Calculated properties

Calculations on orthorhombic Y$_{3}$GeO$_{7}$ (space group C222$_{1}$) with DFT (r2SCAN) yield a density of states effective mass for electrons of 4.2 m_e, a conduction band effective density of states N$_{c}$ at 300 K of 2.2e+20 per cm³, a CB1–CB2 separation within the CBM spin channel of 0.05 eV, an energy distance to the bottom of the conduction band of opposite spin of 4.34 eV, a valence-band hole effective mass of 2.4 m_e and a m$_{dh}$* of 2.2 m_e.
With DFT (r2SCAN), we obtain for Cs2AgNbO4 (space group I-4) a density of states effective mass for electrons of 0.64 m_e, a conduction band effective density of states N$_{c}$ at 300 K of 1.3e+19 per cm³, an energy offset of the second conduction band from the first of 1.21 eV, a valence-band hole effective mass of 4.9 m_e, a m$_{dh}$* of 12 m_e and a valence-band effective DOS at 300 K of 1.1e+21 per cm³.
With DFT (r2SCAN), we obtain for K3PbCd2F9 (space group P-3m1) a density of states effective mass for electrons of 0.52 m_e, a conduction band effective density of states N$_{c}$ at 300 K of 9.5e+18 per cm³, an energy offset of the second conduction band from the first of 1.44 eV, a valence-band hole effective mass of 1.3 m_e, a m$_{dh}$* of 2.0 m_e and a valence-band effective DOS at 300 K of 7.2e+19 per cm³.
With r²SCAN+U, we obtain for RbBa2Mn2F11 (space group I4/mmm) a density of states effective mass for electrons of 7.1 m_e, a conduction band effective density of states N$_{c}$ at 300 K of 4.7e+20 per cm³, a CB1–CB2 separation within the CBM spin channel of 0.00 eV, a valence-band hole effective mass of 20 m_e, a m$_{dh}$* of 11 m_e and a valence-band effective DOS at 300 K of 8.8e+20 per cm³.
Calculations on BaCe2MnS5 (space group I4/mcm) with DFT (r2SCAN) yield a density of states effective mass for electrons of 0.62 m_e, a conduction band effective density of states N$_{c}$ at 300 K of 1.2e+19 per cm³, a CB1–CB2 separation within the CBM spin channel of 0.19 eV, an energy distance to the bottom of the conduction band of opposite spin of 0.31 eV, a valence-band hole effective mass of 31 m_e and a m$_{dh}$* of 8.9 m_e.
With r²SCAN+rVV10, we obtain for trigonal lead bromoiodide (space group P3m1) a density of states effective mass for electrons of 0.47 m_e, a conduction band effective density of states N$_{c}$ at 300 K of 8.2e+18 per cm³, an energy offset of the second conduction band from the first of 1.15 eV, a valence-band hole effective mass of 1.2 m_e, a m$_{dh}$* of 2.0 m_e and a valence-band effective DOS at 300 K of 7.2e+19 per cm³.
With DFT (r2SCAN), we obtain for monoclinic RhSc$_{2}$Na$_{3}$O$_{6}$ (space group C2/m) a density of states effective mass for electrons of 7.9 m_e, a conduction band effective density of states N$_{c}$ at 300 K of 5.6e+20 per cm³, an energy offset of the second conduction band from the first of 0.01 eV, a valence-band hole effective mass of 4.9 m_e, a m$_{dh}$* of 7.5 m_e and a valence-band effective DOS at 300 K of 5.1e+20 per cm³.
Calculations on orthorhombic trisodium hexafluoroaluminate (space group Immm) with DFT (r2SCAN) yield a density of states effective mass for electrons of 0.59 m_e, a conduction band effective density of states N$_{c}$ at 300 K of 1.1e+19 per cm³, an energy offset of the second conduction band from the first of 4.28 eV, a valence-band hole effective mass of 4.8 m_e, a m$_{dh}$* of 12 m_e and a valence-band effective DOS at 300 K of 1.1e+21 per cm³.
With r²SCAN+U+rVV10, we obtain for MgMnCl4 (space group R-3m) a density of states effective mass for electrons of 4.0 m_e, a conduction band effective density of states N$_{c}$ at 300 K of 2e+20 per cm³, a CB1–CB2 separation within the CBM spin channel of 0.97 eV, an energy distance to the bottom of the conduction band of opposite spin of 0.92 eV, a valence-band hole effective mass of 2.8 m_e and a m$_{dh}$* of 3.6 m_e.
With DFT (r2SCAN), we obtain for rhombohedral Gd$_{4}$Ca$_{3}$O$_{9}$ (space group R3) a density of states effective mass for electrons of 1.2 m_e, a conduction band effective density of states N$_{c}$ at 300 K of 3.1e+19 per cm³, a CB1–CB2 separation within the CBM spin channel of 0.45 eV, a valence-band hole effective mass of 7.8 m_e, a m$_{dh}$* of 9.6 m_e and a valence-band effective DOS at 300 K of 7.5e+20 per cm³.
With r²SCAN+rVV10, we obtain for C10H8CdClN3O2 (space group No. 2) a density of states effective mass for electrons of 3.5 m_e, a conduction band effective density of states N$_{c}$ at 300 K of 1.7e+20 per cm³, an energy offset of the second conduction band from the first of 0.34 eV, a valence-band hole effective mass of 3.3 m_e, a m$_{dh}$* of 3.3 m_e and a valence-band effective DOS at 300 K of 1.5e+20 per cm³.
With DFT (r2SCAN), we obtain for monoclinic Ho$_{2}$NdLi$_{3}$Se$_{6}$ (space group C2/m) a density of states effective mass for electrons of 1.2 m_e, a conduction band effective density of states N$_{c}$ at 300 K of 3.1e+19 per cm³, an energy offset of the second conduction band from the first of 0.53 eV, a valence-band hole effective mass of 0.76 m_e, a m$_{dh}$* of 2.0 m_e and a valence-band effective DOS at 300 K of 7.1e+19 per cm³.
With DFT (r2SCAN), we obtain for monoclinic PbLi$_{2}$GeSe$_{4}$ (space group Cm) a density of states effective mass for electrons of 0.76 m_e, a conduction band effective density of states N$_{c}$ at 300 K of 1.7e+19 per cm³, an energy offset of the second conduction band from the first of 0.70 eV, a valence-band hole effective mass of 0.73 m_e, a m$_{dh}$* of 0.94 m_e and a valence-band effective DOS at 300 K of 2.3e+19 per cm³.
With r²SCAN+rVV10, we obtain for monoclinic C$_{11}$H$_{10}$O$_{2}$ (space group P2$_{1}$) a density of states effective mass for electrons of 4.5 m_e, a conduction band effective density of states N$_{c}$ at 300 K of 2.4e+20 per cm³, an energy offset of the second conduction band from the first of 0.15 eV, a valence-band hole effective mass of 6.4 m_e, a m$_{dh}$* of 8.1 m_e and a valence-band effective DOS at 300 K of 5.8e+20 per cm³.
Calculations on hexagonal Al$_{3}$BC (space group P6$_{3}$/mmc) with DFT (r2SCAN) yield a density of states effective mass for electrons of 0.67 m_e, a conduction band effective density of states N$_{c}$ at 300 K of 1.4e+19 per cm³, an energy offset of the second conduction band from the first of 0.28 eV, a valence-band hole effective mass of 0.57 m_e, a m$_{dh}$* of 1.3 m_e and a valence-band effective DOS at 300 K of 3.8e+19 per cm³.
Calculations on monoclinic C$_{10}$H$_{22}$Br$_{2}$N$_{2}$ (space group C2/c) with r²SCAN+rVV10 yield a density of states effective mass for electrons of 1.4 m_e, a conduction band effective density of states N$_{c}$ at 300 K of 4.2e+19 per cm³, an energy offset of the second conduction band from the first of 0.34 eV, a valence-band hole effective mass of 13 m_e, a m$_{dh}$* of 12 m_e and a valence-band effective DOS at 300 K of 1e+21 per cm³.
Calculations on monoclinic OsLaBa$_{2}$O$_{6}$ (space group C2/m) with DFT (r2SCAN) yield a density of states effective mass for electrons of 1.7 m_e, a conduction band effective density of states N$_{c}$ at 300 K of 5.6e+19 per cm³, a CB1–CB2 separation within the CBM spin channel of 0.49 eV, a valence-band hole effective mass of 2.6 m_e, a m$_{dh}$* of 3.8 m_e and a valence-band effective DOS at 300 K of 1.9e+20 per cm³.
Calculations on monoclinic RbCsGeTeS$_{2}$ (space group C2/m) with r²SCAN+rVV10 yield a density of states effective mass for electrons of 1.7 m_e, a conduction band effective density of states N$_{c}$ at 300 K of 5.6e+19 per cm³, an energy offset of the second conduction band from the first of 0.62 eV, a valence-band hole effective mass of 1.3 m_e, a m$_{dh}$* of 1.7 m_e and a valence-band effective DOS at 300 K of 5.4e+19 per cm³.
With DFT (r2SCAN), we obtain for orthorhombic HfBiLiS$_{4}$ (space group Imma) a density of states effective mass for electrons of 2.0 m_e, a conduction band effective density of states N$_{c}$ at 300 K of 7e+19 per cm³, an energy offset of the second conduction band from the first of 0.59 eV, a valence-band hole effective mass of 0.47 m_e, a m$_{dh}$* of 0.48 m_e and a valence-band effective DOS at 300 K of 8.4e+18 per cm³.
With r²SCAN+rVV10, we obtain for monoclinic Np$_{2}$LaRb$_{3}$Te$_{6}$ (space group C2/m) a density of states effective mass for electrons of 0.93 m_e, a conduction band effective density of states N$_{c}$ at 300 K of 2.3e+19 per cm³, a CB1–CB2 separation within the CBM spin channel of 0.04 eV, an energy distance to the bottom of the conduction band of opposite spin of 0.28 eV, a valence-band hole effective mass of 0.92 m_e and a m$_{dh}$* of 0.57 m_e.
With DFT (r2SCAN), we obtain for rhombohedral Ac$_{2}$PbSrO$_{6}$ (space group R3) a density of states effective mass for electrons of 0.55 m_e, a conduction band effective density of states N$_{c}$ at 300 K of 1e+19 per cm³, an energy offset of the second conduction band from the first of 2.63 eV, a valence-band hole effective mass of 2.6 m_e, a m$_{dh}$* of 5.4 m_e and a valence-band effective DOS at 300 K of 3.1e+20 per cm³.
Calculations on orthorhombic GaHo$_{4}$SbS$_{9}$ (space group Aea2) with DFT (r2SCAN) yield a density of states effective mass for electrons of 3.4 m_e, a conduction band effective density of states N$_{c}$ at 300 K of 1.5e+20 per cm³, an energy offset of the second conduction band from the first of 0.00 eV, a valence-band hole effective mass of 2.3 m_e, a m$_{dh}$* of 4.8 m_e and a valence-band effective DOS at 300 K of 2.6e+20 per cm³.
Calculations on hexagonal MoW$_{2}$S$_{6}$ (space group P$\bar{6}$m2) with r²SCAN+rVV10 yield a density of states effective mass for electrons of 1.6 m_e, a conduction band effective density of states N$_{c}$ at 300 K of 5.3e+19 per cm³, an energy offset of the second conduction band from the first of 0.37 eV, a valence-band hole effective mass of 0.77 m_e, a m$_{dh}$* of 0.75 m_e and a valence-band effective DOS at 300 K of 1.6e+19 per cm³.
Calculations on rhombohedral ordered Cd$_{0.5}$Zn$_{0.5}$Te (space group R3m) with r²SCAN+rVV10 yield a density of states effective mass for electrons of 0.11 m_e, a conduction band effective density of states N$_{c}$ at 300 K of 9.1e+17 per cm³, an energy offset of the second conduction band from the first of 0.95 eV, a valence-band hole effective mass of 0.50 m_e, a m$_{dh}$* of 1.2 m_e and a valence-band effective DOS at 300 K of 3.2e+19 per cm³.